- Ni2Ru3 (R-3m), on the lattice of Ni2Cu3: TM calculated bandgap 0.0 eV
- orthorhombic KSnH (Ama2), -3% biaxial strain in (001), no Poisson relaxation: N12-SX calculated bandgap 0.9 eV